Calculated properties

Calculations on a film with its surfaces parallel to the (100) planes of CaCuRuSi2 (roughly 8 angstroms thick) with r2SCAN meta-GGA yield a work function of 3.96 eV. With DFT (PBEsol), we obtain for the (110) surface of Zr3ZnN (space group Cmcm) (6.4 Å film) a work function of 3.36 eV.